{"formula": "TiCrV₂O₈", "sg": "C2/m, no. 12", "xc": "DFT-LDA", "remark": "doubtful: the cell and its end members may not have kept one structure", "alloy formation enthalpy from the Cmcm parent compounds CrVO₄ and TiVO₄ [meV atom⁻¹]": -6.285}